{"compound": "aqueous-phase reaction between HF and Si(OH)₃(CH₂SiF₃) forming Si(OH)₃(CH₃) and SiF₄", "system": "1 molar in pure water, molecules treated as undissociated, explicit solvent omitted", "method": "PBE0-D3(BJ)/SMD//B3LYP-D4", "remark": "checked against only a few measurements; the continuum hydrates HF too weakly", "free-energy change ΔG from reactants to products at 25 °C [kJ mol⁻¹]": -89.4}
{"compound": "aqueous-phase reaction between HF and Sn(OH)₃(OSiF₃) forming SiF₄ and Sn(OH)₄", "system": "1 molar in pure water, molecules treated as undissociated, explicit solvent omitted", "method": "DLPNO-CCSD(T)/CBS//B3LYP-D4 plus ωB97M-V/SMD solvation", "remark": "checked against only a few measurements; the continuum hydrates HF too weakly", "free-energy change ΔG from reactants to products at 25 °C [kJ mol⁻¹]": -12.8}
{"compound": "the aqueous reaction H2O2 + Si(OH)3(OGeF3) → GeF3(OOH) + Si(OH)4", "system": "undissociated molecules at 1 mol/L in pure water, no explicit solvent", "method": "PBE0-D3(BJ)/SMD//B3LYP-D4", "remark": "checked against only a few measurements", "free-energy change ΔG from reactants to products at 25 °C [kJ mol⁻¹]": 26.1}